crystal, system, method, remark, "⟨φ⟩_5 − ⟨φ⟩_4 (layer averages of the electrostatic potential at the atoms, numbered from the lowest layer) [mV]", 2D electron density gained by layer 5 from layer 4 beneath it [×10¹² cm⁻²]
5-layer stack of BN in Ab Ba Cb Bc Cb stacking, "sites labeled bottom to top, uppercase for anions and lowercase for cations", r2SCAN+rVV10, not checked against measurements, -26.2, 0.17